r2SCAN predicts that interstitial O near the interface of Al2O3 on cation-terminated In0.5Ga0.5As(001) (0.7 Å into the In0.5Ga0.5As from interface 2, the lower cation-terminated (001) face of In0.5Ga0.5As against Al2O3, bonded to 1 Al + 1 Ga + 1 In at charge 0, bonded to 1 Al + 1 Ga at charge -2) (remark: one site in one model; a metastable level in HSE06; the defect moves or rebonds away from this site; not converged with the cell's size; the same calculation in HSE06 missed its lab check) has an energy of the -1/-2 transition level relative to the valence-band edge of In0.5Ga0.5As of 0.01 eV.